Calculated properties

When the neutral point defect Y_Mg (next to 4 Mg and 4 Y) in AgYMg2 (space group F-43m) (32-atom supercell, referenced to the pure elements) is calculated with PET-OMat-S (machine-learned potential), the defect formation energy is 0.99 eV.
We ran LDA on the (11-20) surface plane of Zn2Hg3Te5 (space group R3m) (9.0 Å thick film) (remark: doubtful: it includes the strain energy of another functional's geometry) and found that its surface energy is 0.28 J/m².
We ran r2SCAN+SOC on In3MgLa2Sr2 (space group R3m) (remark: doubtful: it includes the strain energy of another functional's geometry) and found that its energy of mixing from La4MgIn3 and Sr4MgIn3 in the R-3m structure is 15.26 meV/atom.
When the point defect Nb_Ti (8-fold site) in CuTi5Sb3 (space group P63/mcm) (1/20 substitution) is calculated with r2SCAN, the lattice constant a is 8.149 Å, the lattice constant c is 5.484 Å, the mean distance from the doped site to its 8 nearest neighbours is 2.869 Å and the change in volume per atom is 0.231 %.
We ran HSE12s on NbVMo6 (space group Amm2) and found that its density of states within about 0.4 eV of the Fermi level is 0.409 states/eV per atom.
We ran HSE06 on the (110) surface plane of Al4Ni2PtCo (space group P4mm) (8.1 Å thick film) and found that its net moment is 0.18 μB per atom.
We ran GAM on the (11-20) surface plane of ZnLaSi (space group P-6m2) (4.2 Å thick film) and found that its work function is 3.21 eV.
When the (100) surface plane of GaIn3P4 (space group I-42m) (11.5 Å thick film) is calculated with MS-PBEl (remark: doubtful: it includes the strain energy of another functional's geometry), the surface energy is 0.90 J/m².
We ran LDA on the (001) surface plane of Zn2Au2Ni (space group C2/m) (15.9 Å thick film) and found that its work function is 4.54 eV.
We ran LDA on the (11-20) surface plane of K5RbAs2 (space group P3m1) (5.8 Å thick film) (remark: doubtful: the gap is so narrow that the bands may be crossed or inverted) and found that its calculated band gap is 0.08 eV.
When the (100) surface of Cs3TaO4 (space group I-42m) (15.3 Å film) is calculated with r2SCAN, the surface energy is 0.29 J/m².
We ran r2SCAN on IrFe5 (space group P4/mmm) and found that its lattice constant a is 2.913 Å, its lattice constant c is 8.738 Å, its density is 10.56 g/cm³, its mean distance to the nearest neighbour is 2.509 Å and its shortest distance between two atoms is 2.492 Å.
When Co2WNb2Ti (space group I4mm) is calculated with HSEsol, the density of states within about 0.4 eV of the Fermi level is 0.712 states/eV per atom.
We ran HISS on the (11-20) surface plane of CeBaN2 (space group P63/mmc) (3.6 Å thick film) and found that its calculated band gap is 1.42 eV.
We ran HSE06+D3(BJ) on a 2D sheet of PtSnVSe6 (space group Cm) (number of layers: 2) and found that its net moment is 0.11 μB per atom.
When the neutral point defect Na_Ag in AgNaF4 (space group I4/mcm) (periodic cell with 24 atoms) is calculated with DD-PBE0, the calculated widest gap near the Fermi level is 4.788 eV.
When Ti4N4SO (space group Cm) is calculated with r2SCANh (remark: doubtful: it includes the strain energy of another functional's geometry), the energy of mixing from Ti2N2O and Ti2N2S in the Cmc21 structure is 1.118 meV/atom.
When the point defect Sb_S in La2BaS4 (space group I-42d) (1/16 substitution) is calculated with optB88-vdW (remark: doubtful: it includes the strain energy of another functional's geometry), the substitution energy is 3.87 eV.
We ran PBEsol on the neutral point defect Zn_In (site 2 of 2) in ZnInBr3 (space group P1) (periodic cell with 30 atoms) and found that its net spin moment of the cell is 1 μB.
When MgFe2O4 (magnesium ferrite) (space group P2/m) is calculated with PBEsol+DMFT, the largest lasting moment of a d shell in the paramagnet is 4.622 μB and the largest instantaneous moment of a d shell is 4.656 μB.
When the (11-20) surface plane of Hf4C2SiGe (space group P-6m2) (4.9 Å thick film) is calculated with PBEsol, the density of states within about 0.2 eV of the Fermi level is 0.723 states/eV per atom.
When the neutral point defect v_Gd in BiGdO3 (space group Cm) (periodic cell with 30 atoms) is calculated with PBEsol, the net spin moment of the cell is 34 μB and the largest spin moment on one atom is 6.840 μB.
We ran r2SCAN+rVV10 on Ni4GeSi3 (space group Cmc21) and found that its density of states within about 0.4 eV of the Fermi level is 0.271 states/eV per atom.
When the (100) surface plane of AlCoTi (space group I4mm) (4.2 Å thick film) is calculated with EAM (force field), the surface energy is 1.57 J/m².